First-principles data

Formula & Case & Functional & Remark & Defect transition level (-1/-2) above E$_V$ of In$_{0.5}$Ga$_{0.5}$As [eV] \\
\hline
gallium vacancy near the interface of Al$_2$O$_3$ with the As-terminated (001) surface of In$_{0.5}$Ga$_{0.5}$As & IF 1, upper As-terminated (001) In$_{0.5}$Ga$_{0.5}$As face against Al$_2$O$_3$, depth 2.4 Å in In$_{0.5}$Ga$_{0.5}$As, NN: 4 As & HISS & one site in one model; one charge is only metastable; includes a wider rearrangement of the stack; the carrier is trapped on other atoms nearby; not converged with the cell's size; the same calculation in HSE06 missed its lab check & 1.11 \\
In vacancy near the pseudomorphic In$_{0.5}$Ga$_{0.5}$As/InP(001) interface & interface 1, 8.1 Å into In$_{0.5}$Ga$_{0.5}$As, 4×As coordination & HISS & one site in one model; a metastable level in HSE06; the same calculation in HSE06 missed its lab check & 0.54 \\